Computed values

Crystal; Symmetry; Case; Method; Remark; Net magnetic moment [μB/atom]
CrInTe4; P2/m; -3% uniaxial strain along [010]; HSE06; doubtful: it relaxed to a cell whose proportions differ from the given one's by over 8%; 0.00